{"formula": "the gas-phase dissociation ReF → Re + F", "xc": "PBE0-D3(BJ)//ωB97X-D3(BJ)", "remark": "not checked against measurements; includes a large, rough spin-orbit shift; a ground state's spin is unsure", "BDE(0 K) [eV]": 4.47}
{"formula": "cleavage of the Ta(OH)₂–OH bond in gas-phase Ta(OH)₃", "xc": "CCSD(T)//ωB97X-D3(BJ)", "remark": "not checked against measurements; a ground state's spin is unsure", "BDE(0 K) [eV]": 5.27}
{"formula": "the gas-phase dissociation Si(iBu)F2 → SiF2 + iBu", "xc": "PBE0-D3(BJ)//ωB97X-D3(BJ)", "remark": "not checked against measurements", "BDE(0 K) [eV]": 1.79}
{"formula": "gas-phase dissociation MoMeF2 → MoMeF + F", "xc": "ωB97M-V//ωB97X-D3(BJ)", "remark": "not checked against measurements", "BDE(0 K) [eV]": 5.46}
{"formula": "dissociation of WSCl₄ into WSCl₃ and Cl in the gas phase", "xc": "B2GP-PLYP-D3(BJ)//ωB97X-D3(BJ)", "remark": "not checked against measurements", "BDE(0 K) [eV]": 3.10}
{"formula": "the gas-phase dissociation FeCl2(CO) → FeCl2 + CO", "xc": "PBE0-D3(BJ)//ωB97X-D3(BJ)", "remark": "not checked against measurements", "BDE(0 K) [eV]": 0.57}
{"formula": "dissociation of AlF₂Br into AlFBr and F in the gas phase", "xc": "B2GP-PLYP-D3(BJ)//ωB97X-D3(BJ)", "remark": "not checked against measurements", "BDE(0 K) [eV]": 6.53}
{"formula": "gas-phase dissociation CuCl(NMe3) → Cu(NMe3) + Cl", "xc": "r2SCAN-D4//ωB97X-D3(BJ)", "remark": "not checked against measurements", "BDE(0 K) [eV]": 5.03}
{"formula": "gas-phase dissociation P(vinyl) → P + C2H3", "xc": "CCSD(T)//ωB97X-D3(BJ)", "remark": "not checked against measurements", "BDE(0 K) [eV]": 3.54}
{"formula": "cleavage of the YI₂–OH bond in gas-phase YI₂(OH)", "xc": "ωB97M-V//ωB97X-D3(BJ)", "remark": "not checked against measurements", "BDE(0 K) [eV]": 5.67}
{"formula": "the gas-phase dissociation SiBrI3 → SiI3 + Br", "xc": "PBE0-D3(BJ)//ωB97X-D3(BJ)", "remark": "not checked against measurements", "BDE(0 K) [eV]": 3.50}
{"formula": "dissociation of TaCl(NH₂) into Ta(NH₂) and Cl in the gas phase", "xc": "CCSD(T)//ωB97X-D3(BJ)", "remark": "not checked against measurements; a ground state's spin is unsure", "BDE(0 K) [eV]": 4.95}